{"compound": "gas-phase dissociative electron attachment e⁻ + SnCl2(OiPr) → SnCl2⁻ + OiPr", "method": "PBE0-D3(BJ)//ωB97X-D3(BJ)", "remark": "not checked against measurements", "0 K thermochemical threshold energy [eV]": -0.26}
{"compound": "InGaZnO4 with an amorphous structure", "system": "O atom (bonded to 2 In and 1 Ga at 1.85 to 2.14 Å) (the lower in coupling of 2 such), defect-free, quenched sample 4", "method": "r2SCAN with semicore states", "remark": "such values missed their lab check; a learned potential made the glass", "¹⁷O quadrupolar coupling constant C_Q [MHz]": -3.69}